Simulation summary

## chalcopyrite CuAlTe2
r2SCAN+rVV10 with independent particles and HSE06's gap, at 589 nm results
optical birefringence at λ = 589 nm (provided ħω is below the direct bandgap): 0.002
sub-direct-gap refractive index n(589 nm): 3.18

## Ag2ZnIn2S5 (Cm, monoclinic)
AMSET without the carriers' screening of phonons (r2SCAN's bands fitted to HSE06's, with spin-orbit coupling) results
fraction of electron scattering due to polar phonons in the pure crystal at 900 K: 94 %
ratio of the maximum n-type power factor along the best axis to the worst-axis power factor at the same carrier concentration (AMSET, 900 K): 1.2
maximum n-type power factor along the best axis at 900 K (AMSET): 5.3 μW/(cm K²)
electrical conductivity at an electron concentration of 10¹⁹ cm⁻³ and 900 K (AMSET): 79 S/cm
μe (n = 10¹⁹ cm⁻³, 900 K, AMSET): 49 cm²/(V s)

## GdAuTe2 (P-42_1m, tetragonal)
r2SCAN results
rigidity modulus: 21 GPa
Young's modulus E: 55 GPa

## Zr2Zn (I4/mmm, tetragonal), (1 0 0) face
r2SCAN+rVV10 results
WF: 3.66 eV